Simulation summary

We ran transition-state theory on rev-vdW-DF2//r²SCAN+rVV10 (no better than guessing on published processes) on the initial uptake of (cyclopentadienyl)tris(dimethylamido)hafnium after the inhibitor (dimethylamino)trimethylsilane (100 Pa; a layer with a one-molecule gap in each cell wherever it stays) on clean (110) surface of tungsten in comparison with amorphous SiO<sub>2</sub> bearing 4.1 OH per square nanometer (precursor at 10 Pa) (remark: this method missed its lab check on sticking probabilities; first steps on ideal surfaces, not a film's selectivity; one patch of a glass that a learned potential made; the slab has a lower form; this approach missed its lab check on selectivity; uptake on SiO2 is rough; uptake on W(110) may be too high) and found that its log10 of the W(110)/SiO<sub>2</sub> uptake rate ratio at 150 °C is 3.1 and its log10 of the W(110)/SiO<sub>2</sub> uptake rate ratio at 250 °C is 3.1.